At the DFT-HSE06 level, a nickel interstitial (Ni<sub>i</sub>) in wurtzite zinc(II) oxide (space group P6<sub>3</sub>mc) (remark: a lower state may be missing; a further charge may be stable; this method missed its lab check) shows a highest stable charge of 2 e and a lowest stable charge of 0.00 e. According to PBEsol + Boltzmann transport with a constant relaxation time, tetragonal LuB<sub>2</sub>C<sub>2</sub> (space group P4/mbm) (geometry optimized at the r²SCAN level) (remark: the same calculation in r2SCAN missed its lab check on Hall coefficients for a constant mean free path) has an ordinary weak-field Hall coefficient at 295 K (negative if electron-like) (field along a) of -2.40 ×10⁻¹⁰ m³/C, an ordinary weak-field Hall coefficient at 295 K (negative if electron-like) (field along c) of -2.83 ×10⁻¹⁰ m³/C and an ordinary weak-field Hall coefficient at 295 K (negative if electron-like) (averaged over directions) of -2.54 ×10⁻¹⁰ m³/C. According to transition-state theory on rev-vdW-DF2//r2SCAN+rVV10, MoF6 adsorbed on a full inhibitor layer of aniline (bound by aniline → C6H6N* + ½ H2; 4.5 per nm²), less one molecule per cell, on clean (100) surface of TiN (cell footprint 1.78 nm², gas pressure set to 10 Pa) (remark: not checked against measurements; it binds more strongly between the inhibitors; the adsorbed precursor is ionized, so this holds only at about one per cell; with estimated vibrations) has a log10 of the equilibrium fractional coverage by the intact molecule, ignoring reactions (400 °C) of -4.1. At the ωB97M(2)//PBE0-D3(BJ) level, the gas-phase reaction BMe3(C2H4) → BMe3 + C2H4 (remark: this method missed its lab check; a ligand is only loosely held) shows a bond dissociation enthalpy at 298 K of 3.2 kJ/mol. At the PBEsol on rescaled r2SCAN geometries level, B trapped at a vacancy of Os in OsAl (space group Pm-3m) (remark: not checked against measurements) shows a log10 of the vacancies per host atom needed to trap half of the B (100 °C) of -13.2, a log10 of the vacancies per host atom needed to trap half of the B (400 °C) of -8.1 and a log10 of the vacancies per host atom needed to trap half of the B (800 °C) of -5.8. According to DFT-r2SCAN, Si replacing Ni at the coincidence interface between NiAl(110) and Ru(0001) (one solute per 0.93 nm² of interface, lattice-matched at 8:15 surface cells with a 30° twist, mismatch strain of -0.2% and -2.2% taken up by Ru) (remark: not checked against measurements; an idealized interface, with no sites tried inside the Ru; the conductor would break within itself first) has a free-surface segregation energy from a substitutional site in bulk NiAl (negative if bound) (solute on the NiAl fracture surface) of -1.41 eV. According to CCSD(T)//ωB97X-D3(BJ), gaseous B(OEt) (name: ethoxoboron) (remark: not checked against measurements) has a vertical ionization energy of 9.13 eV, an adiabatic ionization energy of 8.83 eV, an adiabatic electron affinity (the anion is in loosely held pieces) of 0.84 eV and an anion vertical detachment energy (the anion is in loosely held pieces) of 2.72 eV. According to DFT-r2SCAN, an H atom (neighbours In at 1.83 Å (which has 4 O), Zn at 2.11 Å (4 O); nearest O at 2.58 and 2.59 Å) at interstitial H (charge -1; as H on metal; nearest metals In at 1.8 Å, Zn at 2.1 Å, In at 2.6 Å, Zn at 2.8 Å and In at 3.0 Å) in amorphous In-Ga-Zn oxide (In:Ga:Zn = 4:1:1) (remark: such values missed their lab check, which had only other elements; a learned potential made the glass; usually not the lowest form at this charge) has a quadrupole coupling C_Q of ²H of 0.050 MHz and a field-gradient asymmetry η of 0.14.